N_O near the a-Al₂O₃/a-InGaZn₄O₇ interface, mixed Ga/In/Zn coordination (1/1/2), 6.4 Å inside a-InGaZn₄O₇ from interface 1; r2SCAN meta-GGA (remark: one site in one model; one charge is only metastable; the glass itself may hold the carrier; includes a wider rearrangement of the stack; not converged with the cell's size; the same calculation in HSE06 missed its lab check); thermodynamic transition level ε(+4/+3) relative to the valence band maximum of amorphous InGaZn₄O₇: -0.02 eV